r²SCAN run on complex of one oxygen vacancy and 2 fluorine atoms near the a-HfO₂/a-In₃GaZn₂O₈ interface, 0.0 angstroms inside the HfO₂ (amorphous) from interface 2 (remark: one site in one model; includes a wider rearrangement of the stack; a lower structure may be missing; not checked against measurements) finished: binding energy (positive if bound) relative to 2 separate atoms of interstitial F 5.7 Å into the amorphous HfO₂, Fermi level at the VBM of amorphous In₃GaZn₂O₈ = 1.29 eV